alpha-Al2O3, vacancy–lanthanum complex (VO–LaAl), in its lowest form at each charge by DFT-HSE06 (remark: not checked against measurements) → lowest principal value of the elastic dipole (positive if it expands the crystal) (charge +2, Fermi level at the valence band top) 13.3 eV, middle principal value of the elastic dipole (positive if it expands the crystal) (charge +2, Fermi level at the valence band top) 18.3 eV, highest principal value of the elastic dipole (positive if it expands the crystal) (charge +2, Fermi level at the valence band top) 41.9 eV
diamond cubic Si (Fd-3m), Zn on Si's site next to interstitial O, net spin 0 μB at charge 0 and 1 μB at charge -1, in a metastable form at charge 0 by HISS (remark: such values missed their lab check) → emission width at 0 K (hole capture at charge -1) 0.15 eV
AlN(10-10), with one OH on each top Al and one H on each top N, band of the O-H stretch of hydrogen-bonded OH bonded to Al and Hf (one mode per cell) at the reacting site after the step O-H* + Hf(NMe2)4 → O-Hf(NMe2)3* + HNMe2, 0.9 nm² cell by DFT-PBEsol (remark: not checked against measurements; the product may have lower forms) → infrared intensity (per cell, field normal to the surface) 0.0 km/mol
amorphous SiO2 on an amorphous InGaZnO4 substrate (structural model 2), Ga atom (bonded to 3 O at 1.78 to 1.83 Å and 1 Cl at 2.26 Å; bonded to the added Cl; 6.3 Å into the amorphous InGaZnO4 from the interface) at an O vacancy with added Cl (charge +1; 6.4 Å into the amorphous InGaZnO4 from the interface) in a stack by HSE06 ΔSCF (remark: atoms' shifts narrowly missed their lab check; one small model of the interface; includes a wider rearrangement of the stack) → core-level Ga 2p binding-energy shift (relative to the same atom without the defect) 0.29 eV